[HISS + transition-state theory with a kT/h prefactor] O vacancy near the interface of amorphous Al2O3 on bixbyite In2O3(001), 4.7 Å into the bixbyite In2O3 from interface 1, total charge 0, reaction: the O vacancy + H2 → 2 H on its cations (remark: one path at one site in one model; an end point may not be fully relaxed; not checked against measurements): decadic logarithm of the ZPVE-corrected rate constant of the reverse reaction in s⁻¹ at 125 °C = -6.7, decadic logarithm of the ZPVE-corrected rate constant of the reverse reaction in s⁻¹ at 400 °C = 1.5
[ωB97M-V//r2SCAN+rVV10] β-phase Si3N4 (0001) facet with areal densities [Si-H] = 6.0 nm⁻² and [NH] = 6.0 nm⁻², reaction Si-H* + HfCl4 → Si-HfCl3* + HCl, A = 1.50 nm² per cell (remark: r2SCAN+rVV10 missed its lab check on barriers): reaction barrier from the adsorbed state = 2.45 eV, apparent activation energy relative to the separated reactants = 1.71 eV
[r2SCAN with half a core hole] low-density amorphous InGaZnO4 (4.75 g/cm³), O atom (of a hydroxyl; neighbours In at 2.12 Å (which has 5 O), In at 2.40 Å (5 O); H at 0.979 Å; 0.98 Å from the defect) at interstitial H (charge +1; as a hydroxyl; nearest metals In at 2.6 Å, In at 2.6 Å, In at 3.0 Å, Ga at 3.0 Å and Zn at 3.3 Å), 1 eV smearing, energy calibration from the experimental ZnO peak position (remark: not checked against measurements; a learned potential made the glass): O K-edge XAS peak cross-section (1st of 2 peaks) = 0.80 Mb, O K-edge absorption cross section at the 2nd of 2 peaks = 1.17 Mb
[rev-vdW-DF2] reaction EtCpH* → (EtCp)* + H* on Co/Si-terminated CoSi2(110), EtCpH: 1-ethylcyclopentadiene (remark: this method missed its lab check): activation energy (E_a) relative to the adsorbed reactant state = 0.78 eV, apparent activation energy relative to the gas-phase reactant = -0.82 eV
[PBE0-D3(BJ)//ωB97X-D3(BJ)] gas-phase dissociative ionization e⁻ + AlH(OSiMe3) → AlH⁺ + OSiMe3 + 2 e⁻ (remark: not checked against measurements): E_th (thermochemical, 0 K) = 12.38 eV
[ωB97M-V//ωB97X-D3(BJ)] anion dissociation (GeH2Br2⁻ → GeH2Br + Br⁻, gas phase) (remark: not checked against measurements): fragmentation energy at 0 K = 1.38 eV
[HISS] H at an interstitial site in amorphous In-Ga-Zn oxide (In:Ga:Zn = 10:1:1 at. ratio), averaged over samples (remark: a learned potential made the glass; the activation energy is too high, to judge by measurements): long-range migration enthalpy E_m from the ground-state site, q = +1 = 1.74 eV
[r2SCAN-D4//ωB97X-D3(BJ)] gas-phase ion-pair formation e⁻ + SnH(OMe)3 → Sn(OMe)3⁺ + H⁻ + e⁻ (remark: not checked against measurements): E_th (thermochemical, 0 K) = 9.76 eV
[HISS] F on O's site in amorphous In-Ga-Zn oxide (In:Ga:Zn = 3:1:2), mean over sites, Fermi level at the conduction band minimum, against ½F2 and ½O2 (remark: a learned potential made the glass; not checked against measurements; some sites trap no further electrons): charged-state formation energy (q = +1) = -0.69 eV
[optB88-vdW on rev-vdW-DF2 geometries] H/Si(111) (1 ML, on-top sites), ordered monolayer of the alkene C4H8 (Si-H* + R-CH=CH2 → Si-CH2CH2R*, R = ethyl), grafting density 3.13 molecules/nm², 2 per simulation cell (remark: this kind of calculation missed its lab check; such changes were mostly too negative): work function shift ΔΦ on coating (vacuum-level step, excluding band bending) = -0.63 eV
[RPBE on rescaled r2SCAN geometries] NiSi (space group #62), S_i diffusion, at the energy minimum S displaces one Ni atom and sits on its lattice site (remark: not checked against measurements; the small cell strains the saddle, raising its energy; an unconverged hop may be higher; a lower path may have been missed): diffusion barrier along [010] without ZPE correction = 1.19 eV, migration energy E_m along [010] including r2SCAN ZPE = 1.19 eV
[r2SCAN ΔSCF on r2SCAN+rVV10 geometries] hydroxyl-covered monoclinic ZrO2(-111) with a bridging OH density of 4.5 × 10¹⁴ cm⁻², surface Zr atom (bonded to 6 O, and to N of the adsorbate; 1.5 Å below the adsorbate-free surface's top heavy atom; one of 2 alike) beside the adsorbed product of the step O-Zr(NMe2)3* + O3 → O-Zr(NMe2)2(NMeCH2-OOOH)* (earlier: Zr(NMe2)4 binds at O-H and loses NMe2 as HNMe2), surface concentration Γ = 0.75 nm⁻² (remark: its lab check passed, but had no case like this; the product may have lower forms; less sure for a transition metal in a compound): Zr 3d5/2 binding energy shift relative to the substrate peak = -0.07 eV, initial-state component of the Zr 3d5/2 binding energy shift with respect to the substrate line = -0.07 eV, final-state contribution to the Zr 3d5/2 core-level shift relative to the substrate peak = 0.00 eV